Sr2AlSiP (P2_1/m) by r2SCAN+rVV10 → phosphorus electric field gradient (Vzz) -3.68 ×10²¹ V/m², P-site field-gradient asymmetry parameter 0.41
MgPdAl3 (Pnma) by r2SCAN meta-GGA → Pd NQCC (absolute value) 60.8 MHz, highest Pd NQR frequency 16.4 MHz
Ba2Pd(PO4)2 (C2/m) by r2SCAN shifted to the HSE06 gap → RI at 589 nm (14° from the c axis) 1.66, index of refraction along b at a wavelength of 589 nm 1.75, refractive index for 589 nm light polarised at an angle of 29° to the a-axis 1.76
CdUO2(TeO3)2 (C2/m) by r2SCAN+rVV10 → E_f -1.89 eV atom⁻¹